Calculated properties

## a-SiO2 with 4.1 surface OH sites per nm², etch step (*O)2SiCl2 + HCl(g) → (*O)SiCl3 + *OH (HCl breaking the Si-O back bond; once the site has reacted with 1 HCl), at the Si atom initially bonded to two O (1.60, 1.61 Å) and two Cl (2.03, 2.04 Å), 1.61 Å bond cleaved, 1.45 nm² surface cell
HSE06-D3(BJ)//r2SCAN+rVV10 results
remark: r2SCAN+rVV10 missed its lab check on barriers; one patch of a glass that a learned potential made; one site of one small amorphous model; the surface is metastable, as it has a lower form
E(TS) − E(adsorbed reactants): 1.48 eV
relative TS energy (separated reactants = 0): 1.05 eV
E_a,rev: 1.18 eV

## wurtzite-structure AlN with 50% of its cation sites occupied by Y, fully relaxed Al24Y24N48 supercell, one special quasi-random structure
HSE results
piezoelectrically stiffened longitudinal sound velocity along the c axis: 7.12 km/s

## the reaction CH3CH2C* → CH3CHC* + H* on Si-terminated TiSi(210) (axes b < c < a)
harmonic transition-state theory on RPBE//rev-vdW-DF2 results
log10 of the rate constant of the forward reaction in s⁻¹ at 200 °C: 7.8
log10 of the rate constant of the forward reaction in s⁻¹ at 300 °C: 8.8
log10 of the rate constant of the forward reaction in s⁻¹ at 400 °C: 9.5
log10 of the backward rate constant in site⁻¹ s⁻¹ at 300 °C and unit coverages: 10.5

## amorphous InGaZnO4 quenched at 270 K/ps, Ga atom (with a share of the trapped electrons; neighbours O at 1.81, 1.84, 1.84 and 1.93 Å; nearest metal In at 3.00 Å; 2.29 Å from the defect) at an O vacancy (charge 0; the missing O was bonded to 1 In, 1 Ga and 2 Zn; nearest metals In at 1.6 Å, Zn at 1.8 Å, Ga at 2.3 Å, Zn at 2.8 Å and Ga at 3.4 Å)
LAK ΔSCF on r2SCAN geometries results
remark: not checked against measurements; a learned potential made the glass
Ga 2p binding energy relative to the average for gallium in the defect-free film: -0.01 eV

## aqueous cleavage of the Si-O bond of Si(OSiH3)2(SiH3)-OSiH3 (a cluster model of silicon's native oxide) by HF2⁻, 3 additional explicit water molecules, 1 M etchant, associative mechanism
ωB97M-V/SMD//B3LYP-D4 results
remark: this method missed its lab check
ΔG‡ component at 25 °C from the electronic energy in vacuum: -80.8 kJ/mol
implicit solvation term in ΔG‡ (25 °C): 57.7 kJ/mol
ZPE correction to the activation free energy at 25 °C: 12.3 kJ/mol
thermal enthalpy part of the Gibbs energy barrier at 25 °C: -2.2 kJ/mol
-TΔS term in the Gibbs free energy barrier at 25 °C: 64.3 kJ/mol

## the reaction cyclo[CH(SiH2)CHCHCHCH]* → cyclo[CH(SiH)CHCHCHCH]* + H* on Si-terminated C49-TiSi2(021) (axes a < c < b)
r2SCAN+rVV10//rev-vdW-DF2 results
remark: the same calculation in rev-vdW-DF2 missed its lab check; the saddle has no imaginary mode on a rigid slab; the surface itself rearranges; the barrier may be too low, as DFT didn't follow the whole path
transition-state energy relative to the adsorbed reactant: 0.45 eV

## Pt2Si (space group I4/mmm, no. 139), jump of one host Si atom into a neighboring Si vacancy, 3.95 Å hop along (-1, 0, 0) in fractional coordinates
r2SCAN + a wind-force scattering model results
remark: this method missed its lab check; its sign is often wrong in transition metals; the jump passes through an intermediate minimum
electron-wind coefficient K = Z*_wind ρ for current along the jump (negative for a push along the electron flow): -84 μΩ·cm

## wurtzite AlN, Si_Al-C_N pair, charge 0, atom: Al with 3 N at 1.90 to 1.91 Å and 1 C at 1.93 Å, 1.9 Å from the defect
r²SCAN results
QTAIM atomic charge of Al in the ground state: 2.37 e
Bader charge difference Δq of Al (defective minus pristine crystal): -0.03 e